1. monoclinic HfO2 [P21/c], Ba on Hf's site next to S on O's site, charge +1, spin 1/2, on the O site with 3 Hf at a mean 2.08 Å, about C1 symmetry, nucleus: S with 2 O at 1.66 to 2.02 Å, 3 Hf at 2.48 to 3.21 Å and 1 Ba at 2.84 Å, part of the defect and with the most spin: DD-PBE0 on HSE06 geometries (remark: this charge is never the stable one) net spin on the atom (in its Voronoi cell) 0.497 electrons
2. 4H-silicon carbide [P6$_3$mc, hexagonal], defect pair of S at the C position and Be at the Si position, 4H polytype, charge +1, spin 1/2, on the hexagonal site of Si and the quasi-cubic site of C, about C1 symmetry, nucleus: Si with 4 C at 1.87 to 1.89 Å, 1.87 Å from the atom with the most spin, the lower in isotropic coupling's size of 2 such: PBEsol on HSE06 geometries net spin on the atom (in its Voronoi cell) 0.005 electrons